DFT results

| Compound | Symmetry | Theory | Formation energy [eV per atom] |
|---|---|---|---|
| V3N | C2221 | r²SCAN | -0.80 |
| Cr4AlB4 | Immm | r²SCAN | -0.42 |
| Ti2Nb2CN3 | R-3m | r²SCAN | -1.41 |